Calculated properties

crystal & case & functional & remark & shortest Rh–Rh bond [angstrom] & longest Rh–Rh bond length [angstrom] & Rh–Cl(ads) bond length [angstrom] & Rh–Al(ads) bond length [angstrom] \\
\hline
pristine rhodium (111) substrate & surface Rh atom (bonded to 9 Rh, and to Cl and Al of the adsorbate; 0.1 Å above the adsorbate-free surface's top heavy atom) beside reacted AlMe2Cl (split into CH3AlCl (on Rh) and CH3 (on Rh)), θ = 1.01 nm⁻² & r²SCAN+rVV10 & other products may be lower & 2.67 & 2.75 & 2.45 & 2.86 \\